r²SCAN run on rocksaline MgMoN2, face: (0 0 1), rich: N finished: surface energy of the lowest termination of (001) at the N-rich limit = 2.73 J/m²